| crystal | case | method | remark | result |
|---|---|---|---|---|
| bare (0001) face of ruthenium | reaction HfCp2Cl2 → C10H9Cl2Hf* + H* (by C-H scission; HfCp2Cl2 = dichlorobis(cyclopentadienyl)hafnium) at a full inhibitor layer of aniline (bound by aniline → C6H6N* + ½ H2; 1.9 per nm²), lateral cell area: 1.57 nm² | optB88-vdW//r2SCAN+rVV10 | not checked against measurements | transition-state energy (relative to the separated reactants) -0.41 eV; activation barrier (from the adsorbed state) 0.64 eV; shift of the transition-state energy by the inhibitor (inhibited less uninhibited surface, each at its best site) 0.97 eV; reaction energy (from the separated reactants to the adsorbed products) -0.83 eV |
| amorphous SiO2 surface bearing 4.1 OH groups per nm² | reaction [C4H10O3P]* + Ru(tmm)(CO)3 → [C4H10O3P]Ru(tmm)(CO)2* + CO (Ru(tmm)(CO)3 = tricarbonyl(trimethylenemethane)ruthenium) at a full inhibitor layer of butylphosphonic acid (bound by BuPO3H2 + OH* → PC4H10O3* + H2O; 3.4 per nm²), lateral cell area: 1.45 nm² | HSE06-D3(BJ)//r2SCAN+rVV10 | not checked against measurements; an unconfirmed saddle; one patch of a glass that a learned potential made; the slab has a lower form | transition-state energy (relative to the separated reactants) 1.20 eV; activation barrier (from the adsorbed state) 1.96 eV |
| R3m InGaZnO4 with Hf substituted for 4% of the Ga atoms (4.9×10²⁰ cm⁻³) | non-SOC calculation, crystal with distinct Ga and Zn layers, ordered array of charge-neutral dopants, undoped lattice constants from r2SCAN | LAK on r2SCAN geometries | the same calculation in HSE06 missed its lab check | computed change in the band gap (undoped host with as many electrons in jellium) 0.006 eV; rise of the absorption edge (undoped host with as many electrons in jellium) 0.773 eV; optical effective mass (undoped host with as many electrons in jellium) 0.359 m_e; unscreened plasma energy (undoped host with as many electrons in jellium) 1.37 eV |
| MoO2Br2 adsorbed on the Mo/N-terminated (001) surface of β-Mo2N | - | detailed balance with unit sticking on rev-vdW-DF2 | this method missed its lab check on binding energies | log10 of the desorption rate constant in s⁻¹ (200 °C) -39.1; log10 of the desorption rate constant in s⁻¹ (300 °C) -29.0; log10 of the desorption rate constant in s⁻¹ (400 °C) -22.0 |